HISS run on vacant O site near the boundary between non-crystalline Al2O3 and non-crystalline SiO2, 2.6 Å into the a-Al2O3 from interface 1 (remark: one site in one model; shallow levels aren't counted; a nearby site is lower; a lower state of another sort isn't counted; a lower structure may be missing) finished: preferred charge state for a Fermi level at the valence band top of amorphous Al2O3 = 2 e, charge state of lowest formation energy at the conduction band minimum of amorphous Al2O3 = -2 e